When SnCl2 (Pnma) is measured, the band gap is 3.9 eV. At the TASK level, SnCl2 (C2/m) shows a calculated VBM–CBM gap of 3.21 eV. According to r2SCAN, Ga2AgZr (No. 123) (at 1.5 GPa) has a calculated VBM–CBM gap of 0.00 eV. In the lab, unstrained Si (Fd-3m) shows a band gap of 1.1 eV (bulk). At the r2SCAN level, bct Si (No. 139) (+1.5% uniaxial strain along [001], other dimensions held) shows a calculated VBM–CBM gap of 0.39 eV. According to HSE06, CaMg3 (No. 225) has a calculated VBM–CBM gap of 0.00 eV. At the HSE06 level, Ga2Ag2LaSr (No. 164) (+2.4% uniaxial strain along [11-20]) shows a calculated VBM–CBM gap of 0.00 eV. At the SCAN0 level, Ga2InN3 (No. 156) shows a calculated VBM–CBM gap of 2.61 eV. According to N12-SX, AuPtLaMg (No. 160) has a calculated VBM–CBM gap of 0.00 eV. According to PBEsol+DMFT, VTe2 (No. 187) has a calculated VBM–CBM gap of 0.00 eV. At the PBEsol level, CrMoTi2 (No. 225) (remark: not the ground state) shows a calculated VBM–CBM gap of 0.00 eV. According to HSE06, GeSiCSn (No. 9) (at 5 GPa) has a calculated VBM–CBM gap of 0.43 eV. According to B1WC, Ba2TcH7 (Cm) has a calculated VBM–CBM gap of 2.68 eV. According to LDA (VWN), SnNbTiC (No. 164) has a calculated VBM–CBM gap of 0.00 eV. At the DD-r²SCANH level, LuMgNO (No. 26) (on the lattice of MgLaNO) shows a calculated VBM–CBM gap of 3.41 eV. At the r²SCAN+SOC level, TaYGe (No. 129) shows a calculated VBM–CBM gap of 0.00 eV. At the r2SCAN level, Cs2Rb2AuBr3 (Cmmm) shows a calculated VBM–CBM gap of 3.70 eV. According to HSE06, AgCuHgSiSe4 (I-4) has a calculated VBM–CBM gap of 0.94 eV. At the HISS level, WF3 (No. 12) (+2.4% biaxial strain in the (001) plane, other dimensions held) shows a calculated VBM–CBM gap of 1.31 eV. At the HSE06 level, K2GeH6 (No. 164) (on the lattice of K2SiH6) shows a calculated VBM–CBM gap of 1.66 eV. At the DD-r²SCANH level, ZnWO4 (P2/c) (-1.2% uniaxial strain along [001]) shows a calculated VBM–CBM gap of 5.03 eV. At the r2SCAN level, TiHfN2O (No. 107) shows a calculated VBM–CBM gap of 1.38 eV. According to r²SCANh, PbClI (No. 156) has a calculated VBM–CBM gap of 3.53 eV. At the HSE06 level, BiSr3Br3 (No. 221) shows a calculated VBM–CBM gap of 2.23 eV. In the lab, TiCaO3 (Pnma) shows a band gap of 3.5 eV (powder). At the PBEsol+DMFT level, TiCaO3 (No. 148) shows a calculated VBM–CBM gap of 4.95 eV. According to r²SCAN+D3(BJ), PtNa2IBr5 (No. 1) has a calculated VBM–CBM gap of 1.65 eV.